DFT results

Q: What does evGW@r2SCAN give for Al2InSc3N6 (space group Pm, no. 6)?
A: The theoretical largest energy gap near the Fermi level is 2.594 eV and the theoretical energy of the lowest unoccupied state relative to the highest occupied state is 2.594 eV.